{"formula": "PbBi2O4(130) surface", "sg": "C2/m, No. 12", "xc": "r2SCAN+rVV10", "surface formation energy [J/m2]": 0.30}
{"formula": "MgPdTeO6", "sg": "P42nm", "case": "(210) surface", "xc": "r²SCAN", "remark": "may be polar", "surface formation energy [J/m2]": 1.50}
{"formula": "Zr3Ti2Si3(10-11) surface", "sg": "P6_3/mcm, No. 193", "xc": "r²SCAN", "surface formation energy [J/m2]": 2.18}
{"formula": "CuIrTe2(201) surface", "sg": "Pnnm, No. 58", "xc": "r2SCAN+rVV10", "surface formation energy [J/m2]": 0.59}
{"formula": "Ta3NbSi2", "sg": "Cmmm", "case": "(100) surface", "xc": "r²SCAN", "surface formation energy [J/m2]": 2.78}
{"formula": "AcAl2(112) surface", "sg": "Imma, No. 74", "xc": "r²SCAN", "remark": "perhaps lowered by a distortion", "surface formation energy [J/m2]": 0.87}
{"formula": "Co4CuGa9Ge2(11-1) surface", "sg": "P2, No. 3", "case": "non-spin-polarized", "xc": "r2SCAN+rVV10", "surface formation energy [J/m2]": 1.22}
{"formula": "MgHgSi2P4", "sg": "I-4", "case": "(110) surface", "xc": "r²SCAN", "surface formation energy [J/m2]": 0.81}
{"formula": "K3Na2Ag3Sn4O12", "sg": "C2/m", "case": "(001) surface", "xc": "r²SCAN", "remark": "may be polar", "surface formation energy [J/m2]": 1.84}
{"formula": "Zr2VAl3(11-20) surface", "sg": "R-3m, No. 166", "xc": "r²SCAN", "surface formation energy [J/m2]": 1.97}
{"formula": "MgRh2Ga(0001) surface", "sg": "P6_3/mmc, No. 194", "xc": "r²SCAN", "surface formation energy [J/m2]": 1.42}
{"formula": "Na2LiBa4AgTe4F4(112) surface", "sg": "P222, No. 16", "xc": "r²SCAN", "surface formation energy [J/m2]": 0.37}
{"formula": "BiMg6RhSn10O30(010) surface", "sg": "Cm, No. 8", "xc": "r²SCAN", "surface formation energy [J/m2]": 0.98}
{"formula": "ordered Cd0.5Zn0.5Te(001) surface", "sg": "I-42d, No. 122", "xc": "r2SCAN+rVV10", "surface formation energy [J/m2]": 0.50}
{"formula": "Sr2CoTaO6(311) surface", "sg": "Fm-3m, No. 225", "case": "non-spin-polarized", "xc": "r²SCAN", "remark": "may be polar", "surface formation energy [J/m2]": 2.12}
{"formula": "Ti4NiCd2(001) surface", "sg": "I4/mmm, No. 139", "xc": "r²SCAN", "surface formation energy [J/m2]": 0.92}